Crystal; Symmetry; Functional; Formation enthalpy [eV atom⁻¹]
intermetallic PtAu₄Ag₄; I4/mmm, tetragonal; r2SCAN meta-GGA; -0.06